One N2 molecule in SiO2 in non-crystalline form was studied in PBE0-D3(BJ) on r2SCAN+rVV10 geometries (remark: not checked against measurements; a learned potential made the glass), where its median of E_TS − E_gas for permeation over 5 cells (TS: highest point of the easiest path through the glass, gas: free-gas reference state) equals 0.89 eV and its overall diffusion barrier along the optimal minimum-energy path (MEP) through the glass, referenced to the lowest-energy site (5-cell median) equals 1.16 eV. the aqueous conversion of [Ni(C2O4)2(H2O)2]²⁻ (octahedral, triplet, ligand bound by 4 carboxyl O) to [Ni(C2O4)2]²⁻ (square planar, singlet, ligand bound by 4 carboxyl O) (balanced by liquid water; ligand, in any protonation state: oxalate) was studied in ωB97M-V/SMD//B3LYP-D4 with no outer waters (remark: not checked against measurements), where its ΔG° at 25 °C equals 68.5 kJ mol⁻¹. The reaction Ru(PhEt)(Et-chd) → Ru(PhEt)* + Et-chd (Ru(PhEt)(Et-chd) = (1-ethyl-1,4-cyclohexadiene)(ethylbenzene)ruthenium) at a full inhibitor layer of acetylacetone (enol) (bound by Hacac + NH2* → C5H7O2* + NH3; 3.4 per nm²), less one molecule per cell, on a-Si3N4 with 4.3 NH2/nm² and 4.3 NH/nm² (1.16 nm² supercell) was studied in optB88-vdW//r2SCAN+rVV10 (remark: not checked against measurements; its edge-sharing tetrahedra may be unusually reactive; one patch of a glass that a learned potential made; the slab has a lower form), where its overall reaction energy, separated reactants to separated products equals 1.98 eV. An O atom (bonded to 2 In and 1 Zn; 2.16 Å from the defect) at interstitial H (charge +1; as a hydroxyl; nearest metals Ga at 2.4 Å, In at 2.7 Å, Zn at 2.9 Å, In at 2.9 Å and Zn at 3.2 Å) in reduced-density amorphous InGaZnO4 (ρ = 4.75 g cm⁻³) was studied in r2SCAN meta-GGA (remark: not checked against measurements; a learned potential made the glass; without the cell's charged background, about 0.2 eV higher per unit of positive charge; with the core hole its sign may differ), where its ΔE_B(O 1s, initial state) with respect to the pristine-film O average equals -0.45 eV and its defect-induced initial-state shift in the O 1s binding energy of the same atom equals 0.52 eV. Within r2SCAN meta-GGA, zinc-blende-type Ga0.75Sc0.25N alloyed with Lu at a cation fraction of 4.17% (no applied stress, one SQS realization with cell contents Ga34Sc12Lu2N48) (remark: not checked against measurements) is found to have an a of 4.619 Å. Within B3LYP-D4/C-PCM, the second transition state in the aqueous cleavage of the Si-Si bond of Si(AsH2)(SiH3)(OH)-SiH3 (a cluster model of silicon with arsenic) by water (3 further explicit waters, in pure water, direct path with no adduct; at this point: 3 H transfers) is found to have a Si–Si distance to the leaving group of 4.104 Å and an absolute value of the imaginary frequency of 459 1/cm. orthorhombic LiIrB (Fddd, #70) (r2SCAN-optimized geometry with lattice parameters a < b < c) was studied in r2SCAN meta-GGA, where its Sharvin conductance per unit area through the (111) plane equals 0.139 ×10¹⁵ S/m². Within optB88-vdW//rev-vdW-DF2, an adlayer of atomic Cl on Mo/N-terminated β-Mo2N(001) (1.08 nm² cell) (remark: not checked against measurements) is found to have a mean energy of formation per adsorbate from Cl2(g) at 0.9 per nm² of -2.85 eV, a mean energy of formation per adsorbate from Cl2(g) at 3.7 per nm² of -2.85 eV, a mean energy of formation per adsorbate from Cl2(g) at 5.6 per nm² of -2.83 eV, a mean energy of formation per adsorbate from Cl2(g) at 6.5 per nm² of -2.71 eV, a mean energy of formation per adsorbate from Cl2(g) at 7.4 per nm² of -2.59 eV and a mean energy of formation per adsorbate from Cl2(g) at 9.3 per nm² of -2.40 eV. Within TASK, oxygen interstitial close to the amorphous Al2O3/amorphous InGa3Zn2O8 interface (1.6 Å from interface 2 in a-InGa3Zn2O8, bonded to 1 O for q = +2 and to 2 Ga + 1 Zn for q = -2) (remark: one site in one model; a metastable level in HSE06; the glass itself may hold the carrier; includes a wider rearrangement of the stack; the same calculation in HSE06 missed its lab check) is found to have a (-1/-2) charge transition level above the a-InGa3Zn2O8 VBM of 0.50 eV. vapor-phase InH3(PH3) splitting into neutral InH3 and PH3 fragments was studied in PBE0-D3(BJ)//ωB97X-D3(BJ) (remark: not checked against measurements), where its bond strength (BDE, 0 K) equals 0.44 eV. Al-terminated CsCl-type NiAl(100) with 7.6 F atoms per nm², deposited at random and annealed (mean of 2 samples, 131 Å² surface cell) was studied in r2SCAN meta-GGA (remark: not checked against measurements), where its share of surface-reflected electrons that conserve k∥ equals 0.44 and its electron interband reflection coefficient equals 0.06. The reaction SiH3CH3(g) → SiH2CH3* + H* (dissociative adsorption) at the two atoms of one dimer (bare Ge and bare Ge) on otherwise H-terminated Ge(001)-(2×1) (2.56 nm² surface cell) was studied in rev-vdW-DF2//r2SCAN+rVV10 (remark: r2SCAN+rVV10 missed its lab check on barriers), where its transition-state energy relative to the adsorbed state equals 0.76 eV, its relative energy of the transition state (zero = separated reactants) equals 0.32 eV, its reverse activation barrier E_a(rev) equals 1.68 eV and its overall reaction barrier, maximum energy rise from any state to a subsequent state equals 0.76 eV. Within r2SCAN meta-GGA, lanthanum and niobium co-doped tetragonal-phase HfO2 (P42/nmc), at 3.12% and 3.12% of cation sites, respectively (no applied stress, one SQS realization with cell contents Hf30LaNbO64) (remark: the same calculation in r2SCAN+rVV10 missed its lab check; the tetragonal cell is distorted, and is tetragonal only on average) is found to have an average clamped static dielectric constant of 30.9, a minimum principal static dielectric constant (clamped, constant strain) of 18.3, an intermediate principal component of the static permittivity tensor (clamped) of 36.9 and a largest principal static relative permittivity ε^S of 37.6. gaseous AlH3(C2H4)⁻ (doublet, anion of: (ethylene)trihydridoaluminium) was studied in ωB97X-D3(BJ), where its Hirshfeld atomic charge of Al equals 0.16 e, its Hirshfeld charge q per single-atom H ligand on the central Al equals -0.25 e, its total Hirshfeld charge of the C2H4 fragment equals -0.43 e, its net Hirshfeld spin population at the Al site equals 0.08, its Hirshfeld atomic spin population of each lone hydrogen atom on the central aluminum equals 0.02 and its Hirshfeld spin population on the ethylene ligand equals 0.90. Within PBEsol on r2SCAN+rVV10 geometries, substitutional B on the Al site at the 180° domain wall lying in the (10-10) plane of wurtzite AlN (zigzag IDB*, ε_xx = ε_yy = -2% with z along the polar axis, charge q = 0, 1 defect per 92 Å² of domain wall, wall displaced as a flat plane) (remark: not checked against measurements) is found to have an activation energy for the domain wall to step through the defect (easier direction) of 3.238 eV, an energy barrier for the DW to step through the point defect, hard direction of motion of 3.326 eV, a highest overall energy barrier for domain-wall motion past the defect in the easier direction of 3.777 eV, an overall energy barrier for the domain wall to pass the defect, harder direction of 3.777 eV and a ΔE‡ for motion of the undefected domain wall, same area of wall of 3.561 eV. Within PBE0-D3(BJ)/SMD//B3LYP-D4, the aqueous cleavage of the Si-Si bond of Si(OH)-Si at a corner of a ten-atom cage cut from silicon and capped with H, as on a (111) face (a cluster model of silicon) by water (associative route in pure H₂O, 3 explicit waters in addition to the reactants) (remark: this method missed its lab check) is found to have a relative Gibbs energy of the pre-reactive complex (25 °C, separated reactants as zero) of 9.3 kJ mol⁻¹, a ΔG(INT1, adduct) at 25 °C relative to separated reactants of 85.0 kJ mol⁻¹, a G(INT2) − G(separated reactants) at 25 °C (bond broken, new group on the center) of 101.2 kJ mol⁻¹ and a Gibbs energy ΔG of the post-reactive complex relative to the reactants at infinite separation (25 °C) of -39.9 kJ mol⁻¹.